First-principles data

| Crystal | Space group | System | Method | Remark | Result | lab value |
|---|---|---|---|---|---|---|
| hexagonal HfN | P6_3/mmc | - | revTPSS | - | theoretical band gap 0.00 eV | HfN (Fm-3m): band gap = 0 eV (a metal, no gap) |
| half-Heusler ZrCoBi | - | - | GW (G0W0 from PBE) | - | theoretical smallest direct gap 1.718 eV | - |
| trigonal TiMo4Cr3N8 | P3m1 | (0001) in-plane biaxial strain of -4.5% | MACE-MPA-0 (machine-learned potential) | - | strain-induced change in total energy 88.67 meV atom⁻¹; mean in-plane normal stress in the tension-positive convention -35.83 GPa | - |
| CrO3 | Ama2 | -1.2% biaxial strain in the (001) plane | vdW-DF2 | doubtful: the k-points may have missed a band edge, or a crossing of bands | CBM effective mass 5.36 m₀ | - |
| trigonal GaAlNAs | P3m1 | - | DFT (PBEsol) | - | formation energy per atom -0.26 eV atom⁻¹ | - |
| orthorhombic CoNi3O4 | Cmmm | under uniaxial strain of +1% in the [001] direction | DFT (PBE) | - | a-axis lattice constant 6.000 angstrom; unit-cell edge length b 8.392 angstrom; unit-cell parameter c 3.026 angstrom; ρ_calc 6.518 g/cm3; mean NN distance 2.096 angstrom; shortest Co–neighbor distance in the first coordination shell 2.090 angstrom | - |
| TiSiO4 | C2/m | -1.5% uniaxial strain along [010] | PET-MAD-S 1.6+D3(BJ) (machine-learned potential) | - | strain-induced change in total energy 2.104 meV atom⁻¹; applied uniaxial stress (σ > 0 for tension) -4.696 GPa | - |
| Ba3Sn2Te7 | I4/mmm | - | r2SCAN+D3(BJ)-ATM | - | density of states within about 0.4 eV of the Fermi energy 0.299 states/eV per atom | - |
| tetragonal NiRu | P4/mmm | - | r2SCAN meta-GGA | - | density of states within about 0.2 eV of the Fermi energy 1.239 states/eV per atom; average Fermi velocity 4.122 10⁵ m/s | - |
| tausonite (SrTiO3) | - | at 4.5 GPa | DFT (PBE) | doubtful | mh* (harmonic average over directions) 1.131 m₀ | - |
| GaAlO3 | - | sheet | DFT (PBE) | - | theoretical band gap 1.31 eV | - |
| tetragonal Hf2GeSiO8 | I-4 | - | MACE-MPA-0 (machine-learned potential) | - | formation energy per atom -3.03 eV atom⁻¹ | - |